{"formula": "triclinic Al1 B2 Na3 O6", "sg": "#2", "xc": "r2SCAN", "average volume per atom [A^3/atom]": 10.0}